Simulation summary

amorphous SiO2 with 4.1 OH per nm², reaction CH3O3S* + H2 → MeSO3H + H* at a full inhibitor layer of methanesulfonic acid (bound by MeSO3H + OH* → CH3SO3* + H2O; 3.4 per nm²), 1.45 nm² cell
functional: r²SCAN+rVV10
remark: this method missed its lab check on layers' densities and losses; one patch of a glass that a learned potential made; the slab has a lower form
activation barrier (from the adsorbed state): 1.75 eV
transition-state energy (relative to the separated reactants): 1.66 eV
reaction energy (from the separated reactants to the adsorbed products): 0.58 eV
reaction energy (from the separated reactants to the separated products): 1.33 eV
desorption energy of the gaseous product: 0.74 eV

hydrogen-terminated silicon (111) with one Si-H bond per top-layer atom, etch step (*Si)GeCl3 + H2O(g) → *SiH + GeCl3(OH)(g) (H2O breaking the last Ge-Si back bond), 1.15 nm² cell
functional: rev-vdW-DF2//r²SCAN+rVV10
remark: r2SCAN+rVV10 missed its lab check on barriers
activation barrier (from the adsorbed state): 2.31 eV
transition-state energy (relative to the separated reactants): 2.08 eV
reverse barrier (from the adsorbed products): 1.76 eV

Si0.5Ge0.5(100) (2×1) reconstruction with one H on each atom of the dimers, etch step (*Ge)2(*SiH)GeH + HF(g) → (*Ge)(*SiH)GeHF + *GeH (HF breaking the Ge-Ge back bond), 1.22 nm² cell
functional: ωB97M-V//r²SCAN+rVV10
remark: r2SCAN+rVV10 missed its lab check on barriers; one random arrangement of the alloy
activation barrier (from the adsorbed state): 1.92 eV
transition-state energy (relative to the separated reactants): 1.71 eV
reverse barrier: 1.36 eV
overall barrier (largest rise from any state to a later one): 1.92 eV

clean TiN(100), reaction Ru(EtCp)2 → C14H17Ru* + H* (by C-H scission, on the surface's metal atoms; Ru(EtCp)2 = bis(ethylcyclopentadienyl)ruthenium), 1.16 nm² cell
functional: optB88-vdW//r²SCAN+rVV10
remark: r2SCAN+rVV10 missed its lab check on barriers; crowded by its periodic images; its electronic state is in doubt
activation barrier (from the adsorbed state): 1.31 eV

β-phase Si3N4 (0001) surface functionalized with NH2 at 6.0 groups/nm² and NH at 6.0 groups/nm², etch step (*N)2(*NH)SnF + H2O(g) → (*N)2SnF(OH)···*NH2 (H2O adding across the Sn-N back bond (to *NH); Sn in place of the reacting Si atom), 1.50 nm² cell
functional: HSE06-D3(BJ)//r²SCAN+rVV10 with a CCSD(T) cluster correction
remark: r2SCAN+rVV10 missed its lab check on barriers
activation barrier (from the adsorbed state): 0.71 eV
transition-state energy (relative to the separated reactants): 0.31 eV
reverse barrier: 1.05 eV
overall barrier (largest rise from any state to a later one): 0.71 eV